First-principles data

We ran DFT-r2SCAN on Au$_{4}$GeBi (F$\bar{4}$3m, no. 216) and found that its unscreened free-electron (Drude) plasma energy is 4.37 eV, its energy of the lowest plasmon mode is 11.87 eV, its −ε′/ε″ (633 nm) is 0.01, its opaque-surface solar absorptance α$_{sol}$ is 40 %, its luminous transmittance of a 10 nm thick film is 20 % and its mean imaginary dielectric constant ε₂ due to interband transitions at wavelengths of 800 to 2500 nm is 40.
When intermetallic VCr$_{3}$ (Cmcm, no. 63) is calculated with DFT-r2SCAN, the free-carrier plasma frequency is 4.51 eV, the r.m.s. Fermi speed is 4.26 ×10⁵ m/s, the interconnect figure of merit ρλ is 11.7 ×10⁻¹⁶ Ω m², the min. plasma freq. is 4.30 eV, the largest principal value of ω$_{p}$ is 4.86 eV and the product of resistivity and electron mean free path along the most favourable axis is 9.85 ×10⁻¹⁶ Ω m².
When Rb4BiF (Cmcm) is calculated with r2SCAN+rVV10, the m$_{e}$* along c is 0.15 m_0, the electron m* (∥ a) is 0.15 m_0 and the m$_{e}$* along b is 0.16 m_0.
We ran r2SCAN+U on 9R-cesium nickel trifluoride and found that its K/G is 1.94, its longitudinal sound velocity is 4.07 km/s, its S-wave velocity V$_{S}$ is 2.25 km/s, its average sound velocity is 2.50 km/s, its θ$_{Debye}$ is 294 K and its theoretical minimum κ$_{L}$ is 0.74 W/mK.
We ran DFT-r2SCAN on intermetallic Zr$_{2}$Pd$_{9}$Sn (P4/mmm, no. 123) and found that its V/N is 16.0 A^3/atom.
We ran DFT-r2SCAN on zirconium aluminum boride (ZrAlB$_{4}$) (P6/mmm, no. 191) and found that its free-carrier plasma frequency is 5.41 eV, its r.m.s. Fermi speed is 7.56 ×10⁵ m/s, its interconnect figure of merit ρλ is 13.6 ×10⁻¹⁶ Ω m², its min. plasma freq. is 5.31 eV, its largest principal value of ω$_{p}$ is 5.46 eV and its product of resistivity and electron mean free path along the most favourable axis is 12.7 ×10⁻¹⁶ Ω m².
We ran r2SCAN+rVV10 on strontium plutonium sulfide (SrPu$_{4}$S$_{8}$) (C2/m, no. 12) and found that its net magnetization is 0.54 T and its DOS spin polarization at E$_{F}$ is 100 %.
We ran DFT-HSE06 on C25H34O3 (P1) and found that its computed E$_{g}$^dir is 4.13 eV and its computed E$_{g}$^SOC is 4.11 eV.